Simulation summary

[r2SCAN] Ca2RhSr in Cmcm: enthalpy of formation = -0.26 eV/atom
[HSE06+D3] C6H4O4N4 in P-1: V/N = 9.7 Å^3/atom
[PBE] Ba2O6SbSc in Fm-3m: V/N = 14.2 Å^3/atom
[a learned potential] C2Lu4PbSb in P-6m2, pair: Pb Sb: energy change ΔE for the most favourable interchange of two atoms with a machine-learned force field = -0.13 eV, ML-potential energy of the most stable other small-cell ordering relative to this one = -7 meV atom⁻¹